Computed values

| Formula | Theory | Result |
|---|---|---|
| Cl–Si–O–Si(NH)–NH2 dimer structure | Quantum ESPRESSO (PBE, equivalent core) | O 1s core-level shift -0.37 eV; Si 2p XPS shift of the left-hand atom 1.75 eV |
| NC–Si–NH–Si(CH2)(O)–F surface dimer under −1% strain | Quantum ESPRESSO (PBE, equivalent core) | O 1s core-level shift -0.72 eV; Si(2p) core-electron binding energy shift at the right atom 2.91 eV |
| dimerized H3CO–Si(O)(O)–Si–CH3 surface strained by +0.5% | VASP (PBE, half hole) | O 1s core-level shift 0.65 eV; Si 2p XPS shift of the left-hand atom 2.78 eV |
| Cl–Si–O–Si(CH2)(O)–F dimer structure under +2% strain | VASP (PBE, half hole) | O 1s core-level shift -0.57 eV; Si(2p) core-electron binding energy shift at the right atom 2.99 eV |
| HO–Si–CH2–Si(O)–F surface dimer under +1.5% strain | Quantum ESPRESSO (PBE, equivalent core) | O 1s core-level shift -0.36 eV; Si(2p) core-electron binding energy shift at the right atom 1.86 eV |
| +1%-strained HS–Si(O)–O–Si–CH3 dimer surface | r²SCAN ΔSCF with a full core hole | O 1s core-level shift -0.67 eV; Si 2p XPS shift of the left-hand atom 1.99 eV; Si(2p) core-electron binding energy shift at the right atom 1.07 eV |
| F–Si(O)–CH2–Si–CH3 dimers at +1% strain | Quantum ESPRESSO (PBE, equivalent core) | O 1s core-level shift -1.07 eV; Si 2p XPS shift of the left-hand atom 1.83 eV; Si(2p) core-electron binding energy shift at the right atom 0.49 eV |
| surface of HO-Si-Si-F dimer units | VASP (PBE, half hole) | O 1s core-level shift -0.19 eV; Si 2p XPS shift of the left-hand atom 0.83 eV; Si(2p) core-electron binding energy shift at the right atom 1.01 eV |